{"compound": "LiHFeAsO5", "space_group": "P-1", "system": "P substituting for O (site 4 of 5), 1 in 20", "method": "r²SCAN", "remark": "not the ground state", "lattice constant a [Å]": 5.316, "lattice constant b [Å]": 5.511, "lattice constant c [Å]": 7.509, "change in volume per atom [%]": 3.096}
{"compound": "(10-10)-oriented Y4PdZn2Al surface", "space_group": "R-3m", "system": "5.7 Å film", "method": "GGA-PBEsol", "density of states within about 0.2 eV of the Fermi level [states/eV per atom]": 0.791}
{"compound": "TaMoS3Se", "space_group": "P3m1", "system": "antimony at the selenium position (Sb_Se) (next to 3 Ta), 1 in 6", "method": "PBEsol+DMFT", "largest lasting moment of a d shell in the paramagnet [μB]": 0.083, "largest instantaneous moment of a d shell [μB]": 1.745}
{"compound": "ZrAgCu", "space_group": "P-6m2", "system": "Sc substituting for Zr, 1 in 12", "method": "SG4", "remark": "doubtful: it includes the strain energy of another functional's geometry", "substitution energy [eV]": 0.07}